Calculated properties

At the TM level, tetragonal ScAg2Ga (space group No. 123) (on the lattice of ScPd2Ga) shows a density of states within about 0.2 eV of the Fermi energy of 0.410 states/eV per atom and an average Fermi velocity of 5.516 10⁵ m/s.

At the DFT (PBEsol) level, tetragonal La5YAu4Li2 (space group No. 107) (remark: without LO-TO splitting) shows a highest-frequency Γ mode without LO–TO splitting of 292 cm^-1.

At the HSE06+BSE level, tetragonal Ba2LaNbO6 (space group No. 87) (+1.6% uniaxial strain along [100], other dimensions held) (remark: doubtful) shows a binding energy of the lowest Q = 0 exciton of 0.620 eV and an index of refraction at 589 nm (excitons included) of 2.233.

At the HSE06 hybrid DFT level, Cs2AgBiCl6 double perovskite (-1.6% biaxial strain in the (001) plane) shows a calculated smallest direct gap of 3.783 eV.

According to r2SCAN meta-GGA, cubic Zr3InB (space group No. 221) has an a of 4.657 Å, a ρ of 6.564 g/cm^3 and an average distance from each atom to its closest neighbor of 2.522 Å.

According to mBEEF, monoclinic Mg4InGaAs2N8 (space group No. 6) (remark: doubtful) has a reciprocal of the direction-averaged inverse hole effective mass of 1.564 m_e.

At the DFT (PBEsol) level, triclinic CdAlGaSe3Te (space group No. 1) shows an enthalpy of formation of -0.59 eV per atom.

At the r2SCAN meta-GGA level, HgSc4As4Se (space group R3m) (remark: without LO-TO splitting) shows a highest-frequency Γ mode without LO–TO splitting of 304 cm^-1.

According to r2SCAN meta-GGA, SrZrPbO5 (space group P-1) has a ρ of 6.290 g/cm^3, an average distance from each atom to its closest neighbor of 2.111 Å, an a of 5.770 Å, a unit cell dimension b of 6.378 Å, a lattice parameter c of 7.710 Å and an average of the 6 shortest interatomic distances from the Sr site of 2.593 Å.

At the HSE06 hybrid DFT level, CsScCdF6 (space group P312) shows a V/N of 20.9 Å3/atom.

At the r2SCAN meta-GGA level, triclinic Tl2In2BrCl5 (space group No. 1) shows a shear sound speed (polycrystalline) of 0.843 km s⁻¹ and a θD^el of 88.94 K.

At the r2SCAN meta-GGA level, Ga2TeS (space group R3m) (remark: without LO-TO splitting) shows a highest-frequency Γ mode without LO–TO splitting of 210 cm^-1.